Computed values

At the harmonic transition-state theory on rev-vdW-DF2 level, the elementary step NH2* + O* → NH* + OH* on Mo(111) (remark: this method missed its lab check on barriers) shows a log10 k_fwd (s⁻¹ per site, unit coverages) at 200 °C of 5.8, a log10 k_fwd (s⁻¹ per site, unit coverages) at 300 °C of 7.0, a log10 k_fwd (s⁻¹ per site, unit coverages) at 400 °C of 7.8 and a log10(k_rev/s⁻¹) at 300 °C, per site at unit coverages of 9.6.

At the r2SCAN meta-GGA level, O_i defect in amorphous In-Ga oxide, cation ratio In:Ga = 2:1 (at a site where it rests at charge 0 as a peroxide ion, with O bonded to Ga at 1.86 Å, In at 2.17 Å, and O bonded to In at 2.22 Å, In at 2.52 Å) (remark: a learned potential made the glass; not checked against measurements, and a related check on crystals missed; the RPA puts such levels lower in energy; one site in one model; includes a lasting rearrangement of the glass) shows a charge-state transition level (0/2−) under the CBM of 0.82 eV.

According to rev-vdW-DF2//r²SCAN+rVV10, the removal of one surface atom as CuCl(g) on initially clean Cu(100) after adsorption of 1.0 Cl atoms per nm² (1.01 nm² cell) (remark: not checked against measurements; an upper bound) has a removal energy at the easiest site found, with any ligands taken from the surface of 3.83 eV.

At the HISS level, Ru on C's site in C [Fd-3m] (net spin 0 μB at charge 0 and 1 μB at charge -1) (remark: such values missed their lab check) shows a Franck–Condon relaxation energy in charge state 0 after a vertical transition from charge state -1 of 0.38 eV, a mean number of phonons emitted (Huang–Rhys factor) on relaxing in charge state 0 from the charge -1 geometry of 10, an effective vibrational energy ħΩ of the charge 0 state along the 0/-1 configuration coordinate of 37 meV, a Franck–Condon relaxation energy in charge state -1 after a vertical transition from charge state 0 of 0.32 eV, a mean number of phonons emitted (Huang–Rhys factor) on relaxing in charge state -1 from the charge 0 geometry of 9.8 and an effective vibrational energy ħΩ of the charge -1 state along the 0/-1 configuration coordinate of 33 meV.

At the HSE06 hybrid DFT level, a vacancy of Zr next to interstitial H in monoclinic ZrO2 [P21/c] (in its lowest form at each charge) (remark: not checked against measurements) shows a shift of the defect formation energy on -1.5% hydrostatic volume change, q = -3, Fermi level pinned at the valence band maximum of 120 meV, a shift of the defect formation energy on +1.5% hydrostatic volume change, q = -3, Fermi level pinned at the valence band maximum of -96 meV, a formation enthalpy change of the defect in charge state -3 with -2% equibiaxial strain in the (001) plane, Fermi energy at the valence-band edge of 436 meV, a formation enthalpy change of the defect in charge state -3 with +2% equibiaxial strain in the (001) plane, Fermi energy at the valence-band edge of -376 meV, a change in defect formation energy at -1% strain under uniaxial stress along [100], charge state -3, Fermi level at the VBM of 139 meV and a change in defect formation energy at +1% strain under uniaxial stress along [100], charge state -3, Fermi level at the VBM of -145 meV.

At the r²SCAN+rVV10//rev-vdW-DF2 level, the dissociation of adsorbed Ir(C2H4) into adsorbed Ir and C2H4 on the Si-terminated (011) surface of IrSi (lattice parameters b < a < c) (remark: the same calculation in rev-vdW-DF2 missed its lab check) shows an E_a from the adsorbed reactant of 1.44 eV.

According to optB88-vdW//rev-vdW-DF2, H atom transfer from adsorbed CH2CH to the Si-terminated NiSi2(111) surface, leaving C2H2* (remark: not checked against measurements) has a Δ_rE for separately adsorbed species of 0.42 eV.

According to HSE06 hybrid DFT, a germanium dopant on an antimony site (Ge_{Sb}) in zinc blende gallium(III) antimonide [F-43m, cubic] (with the pure elements as reservoirs) (remark: an unsure finite-size correction; not checked against measurements) has a defect formation energy E^f for a mid-gap Fermi level of 0.35 eV, a preferred defect charge q with the electron chemical potential at mid-gap of -1 e and a defect formation energy at the valence band maximum (q = -1) of 0.79 eV.

At the HSE06 on r²SCAN+rVV10 geometries level, Ge-substituted Pca2₁ Hf0.5Zr0.5O2, 6.25% of cation sites ((111) film at -2% biaxial strain, one quasi-random Hf15Zr15Ge2O64 cell, uniform polarization reversal with the polar and spacer layers swapping roles) shows a calculated band gap (at the transition state) of 5.77 eV.

According to rev-vdW-DF2, the reaction CHC* → CH* + C* on N-terminated ε-TaN(10-11) (remark: not checked against measurements) has a Δ_rE for separately adsorbed species of 0.13 eV.

At the rev-vdW-DF2 level, Hhfac adsorbed on Rh(211) (Hhfac: hexafluoroacetylacetone (enol)) shows a zero-point energy change on adsorption (ΔZPE) of -0.02 eV, a net adsorbate charge (Bader partitioning of the electron density) of -0.66 e, a work function change upon adsorption at one adsorbate per 1.78 nm² of 0.18 eV and a highest adsorbate normal-mode frequency (harmonic approximation) of 3072 1/cm.

At the CCSD(T)//ωB97X-D3(BJ) level, the gas-phase dissociative electron attachment e⁻ + SnMeBr2 → SnBr2 + CH3⁻ (remark: not checked against measurements) shows a thermodynamic energy threshold E_thr at 0 K of 0.92 eV.

At the r2SCAN meta-GGA level, a free-standing (100) slab, 0.44 nm thick, of cobalt monosilicide [P2_13, cubic] (8 atomic layers, both faces Co/Si-terminated and cut 1.32 Å above the next Co/Si layer, 300 K, current along the less conductive in-plane <100> axis, by projection on atomic spheres) (remark: magnetic here, unlike the bulk, perhaps spuriously; functionals differ widely on its moments) shows a relative contribution of atomic layer 1 from the top (silicon) to the ballistic conductance of 4.1 %, a relative contribution of atomic layer 2 from the top (cobalt) to the ballistic conductance of 22.6 %, a relative contribution of atomic layer 3 from the top (cobalt) to the ballistic conductance of 23.6 %, a relative contribution of atomic layer 4 from the top (silicon) to the ballistic conductance of 2.3 %, a relative contribution of atomic layer 5 from the top (silicon) to the ballistic conductance of 2.9 % and a relative contribution of atomic layer 6 from the top (cobalt) to the ballistic conductance of 23.8 %.

According to one-shot HSE06 on r²SCAN+rVV10 orbitals and geometries, I41/amd TiO2 (anatase) as a freestanding (112) slab 6 cation layers thick (with 1 HCl taken up on each face per 29 Å² cell) (remark: not checked against measurements; sensitive to the arrangement of H) has an ionisation potential shift relative to the clean slab (measured from the bulk valence band maximum, averaged over the two faces) of 0.54 eV.

At the ωB97M-V/SMD//B3LYP-D4 level, the second intermediate in the aqueous cleavage of the Si-Ge bond of SiF3-GeH3 (a cluster model of SiGe) by F⁻ (3 further explicit waters, etchant at 1 mol/L, associative path; at this point: adduct) shows a Si-Ge WBO (bond to leaving group) of 0.78, an IAO partial charge of the central Si of 1.74 e, a net atomic charge of the leaving Ge from IAO population analysis of 0.01 e and a WBI of the newly formed Si–O bond of 0.34.

At the r²SCAN + T-matrix and Boltzmann transport level, Na on Hf's site in monoclinic HfO2 [P21/c] (charge -3, no free-carrier scattering, 1e20 defects/cm³, averaged over directions) (remark: this method missed its lab check on dopants that give free carriers; the defect's scattering is probably a little low; the host's anharmonic force constants fit less well than usual) shows a lattice thermal conductivity at 300 K with a boundary scattering length of 20 nm of 4.54 W/m-K, a lattice thermal conductivity at 300 K with a boundary scattering length of 100 nm of 6.70 W/m-K and a lattice thermal conductivity at 300 K with a boundary scattering length of 1000 nm of 9.18 W/m-K.